Simulation summary

Task: estimate the phonons at Γ and the response to a field (r2SCAN+rVV10) result for tetragonal TlS [I4/mcm, tetragonal].
Answer: effective polar-optical-phonon (POP) energy 17 meV